Li2MgTiS4 (space group I-4) by DFT (PBEsol) -> formation energy -1.3 eV/atom
Ni2 Pt1 Ru3 (space group Cmmm) by DFT (PBEsol) -> formation energy 0.1 eV/atom
Nb2Ni7 (space group C2/m) by DFT (PBEsol) -> formation energy -0.3 eV/atom
Al2 Te3 (space group I41md) by DFT-LDA (remark: doubtful: it includes the strain energy of another functional's geometry) -> formation energy -0.4 eV/atom [measured: Al2 Te3 (phase not stated): formation enthalpy -78 kcal/mol (298 K, combustion microbomb calorimetry)]
BaCu2GeS4 (space group I-42m) by rSCAN -> formation energy -0.9 eV/atom
ZrTi3Co2Si2 (space group Pm) by r2SCAN meta-GGA -> formation energy -0.6 eV/atom
Ag4 Au4 Cd1 (space group I4/mmm) by MACE-MPA-0 (machine-learned potential) -> formation energy -0.1 eV/atom
Co1 Cu1 Ir1 Ni1 (space group P3m1) by revTPSS (remark: doubtful: it includes the strain energy of another functional's geometry) -> formation energy 0.1 eV/atom
Ga2 In2 La2 O1 (space group I4/mmm) by r2SCAN meta-GGA -> formation energy -0.9 eV/atom
Al1 Na1 Se2 (space group P-3m1) by PBEsol+D3(BJ) -> formation energy -1.1 eV/atom
Li2RaTiSe4 (space group I-42m) by PET-MAD-S 1.6 (machine-learned potential) -> formation energy -1.6 eV/atom
Al1 Cu2 Sc2 (space group P4/mbm) by PET-MAD-S 1.6 (machine-learned potential) -> formation energy -0.4 eV/atom